## cubic Mo [No. 229], substitutional rhenium
RPBE + defect scattering theory results
remark: spin-orbit coupling would change it
Δρ$_{0}$/c in the dilute limit: 0.188 μΩ cm per at.%